crystal & symmetry & system & lab value & theory & result \\
\hline
I₆Pb₅S₂ & C2/m & nanosheet, 2L & bulk I6Pb5S2 (C2/m): optical gap 2.0 eV (approximate value, reflection spectra) & HSE12s & calculated energy band gap 2.50 eV \\
Au₃GeSn₄Sr₂ & P-4m2 & Snᵢ⁰, simulation box of 30 atoms & - & TASK & N(E) within ~0.4 eV of EF 0.304 states/eV per atom \\
Ag₃Cd₃Mg₂ & P-6m2 & In(Cd), on 1 of 9 sublattice sites & - & PET-OMAD-S (machine-learned potential) & substitution energy 0.10 eV \\
(110)-oriented Al₂CuPt₃ surface & P4/mmm & 6.0 Å thick & - & MACE-MPA-0 (machine-learned potential) & surface energy 1.34 J m⁻² \\